ωB97M-V/C-PCM//B3LYP-D4 run on formation of SiF₃(OP(O)(OH)₂) and Ga(OH)₃(H₂O) from SiF₃(OGa(OH)₂(H₂O)) and H₃PO₄ in water, solutes in molecular (undissociated) form, 1 M in pure water, implicit solvation only (remark: checked against only a few measurements) finished: Gibbs energy of reaction at 25 °C = 46.1 kJ/mol